Simulation summary

When trigonal O1 Rh2 S2 (No. 165) is calculated with r2SCAN+rVV10, the D$_{calc}$ is 6.69 g cm⁻³, the E$_{hull}$ (compound itself excluded from the hull) is 89 meV/atom and the energy of cohesion is 4.80 eV atom⁻¹.